r2SCAN+U run on O48SnSr7W16 in Cm, no. 8 finished: volume = 14.4 Å³ per atom
r2SCAN+rVV10 run on Bi7Ge8TaTe20 in Cm, (001) surface finished: surface formation energy = 0.16 J m⁻²